DFT results

orthorhombic MgFe2B6 (Immm) | DFT-r2SCAN | largest spin magnetic moment in an atom-centered sphere 1.25 μ_B
orthorhombic Sc4CoIn (Immm) | DFT-r2SCAN | largest spin magnetic moment in an atom-centered sphere 0.21 μ_B
trigonal U(HPO3)2 (uranium(IV) phosphite) (P-3m1) | r²SCAN+rVV10 | largest spin magnetic moment in an atom-centered sphere 1.68 μ_B
monoclinic Na3AmI6 (C2) | r²SCAN+rVV10 | largest spin magnetic moment in an atom-centered sphere 6.04 μ_B
tetragonal TiMnRuSn (I-4m2) | DFT-r2SCAN | largest spin magnetic moment in an atom-centered sphere 3.70 μ_B
tetragonal BaSr2CoO5 (I4/mcm) | r²SCAN+U | largest spin magnetic moment in an atom-centered sphere 2.94 μ_B
monoclinic CrXeF6 (P2_1/c) | r²SCAN+U+rVV10 | largest spin magnetic moment in an atom-centered sphere 1.56 μ_B | energy difference E_non-AM − E_AM between the most stable non-altermagnetic and altermagnetic orders 0.0 meV per magnetic atom
monoclinic MgCrP2O7 (P2_1/c) | r²SCAN+U | largest spin magnetic moment in an atom-centered sphere 3.13 μ_B | energy difference E_non-AM − E_AM between the most stable non-altermagnetic and altermagnetic orders -1.3 meV per magnetic atom
orthorhombic Mo3Cr3B4 (Amm2) | DFT-r2SCAN | largest spin magnetic moment in an atom-centered sphere 1.78 μ_B | energy difference E_non-AM − E_AM between the most stable non-altermagnetic and altermagnetic orders -6.1 meV per magnetic atom
Zr4CoCu (P4/mcc) | DFT-r2SCAN | largest spin magnetic moment in an atom-centered sphere 0.20 μ_B
triclinic CsMoH2Cl8 (P-1) | r²SCAN+U+rVV10 | largest spin magnetic moment in an atom-centered sphere 0.77 μ_B
tetragonal Ti5Co4Ni (P4/mmm) | DFT-r2SCAN | largest spin magnetic moment in an atom-centered sphere 1.45 μ_B